| Crystal | System | Method | Remark | Result |
|---|---|---|---|---|
| non-crystalline La2Hf2O7 | reaction Hf-O + NH3 → Hf-NH2 + H-O of one molecule with one Hf-O bond, at one 2.03 Å bond picked for a low transition state, with the attacked Hf bonded to 6 O, and the leaving O to 1 Hf and 3 La at angles of 87°, 95° and 96° to the bond, at the transition state | r2SCAN+rVV10 | a learned potential made the glass; other bonds change too; the attacked bond doesn't fully break; a higher saddle may lie on the way | imaginary frequency (rest of the glass fixed) 253 cm⁻¹; interatomic distance from the attacked Hf center to the leaving-group O 2.28 Å; distance between the attacked Hf and the N of the molecule 2.72 Å; distance between the N of the molecule and the transferred H 1.38 Å; leaving O–transferred H separation 1.09 Å |
| organosilicate glass (SiCOH) with CH3/Si = 1 (Si22C22O33H66 model) | reaction Si-CH3 + H2S → Si-SH + CH4 of one molecule with one Si-CH3 bond, at one 1.85 Å bond picked as typical, with the attacked Si bonded to 3 O and 1 C, and the leaving C to 3 H and 1 Si at angles of 110°, 111° and 112° to the bond, at the transition state | r2SCAN+rVV10 | the glass is a bond-switching model | imaginary frequency (rest of the glass fixed) 362 cm⁻¹; interatomic distance from the attacked Si center to the leaving-group C 2.21 Å; distance between the attacked Si and the S of the molecule 2.74 Å; distance between the S of the molecule and the transferred H 1.95 Å; leaving C–transferred H separation 1.22 Å |